First-principles data

MgAgZn4Al6 (C2/m) / AM05 (remark: doubtful: it includes the strain energy of another functional's geometry) / mixing energy relative to MgZn₂Al₃ and AgZn₂Al₃ in the Cmmm structure 0.500 meV atom⁻¹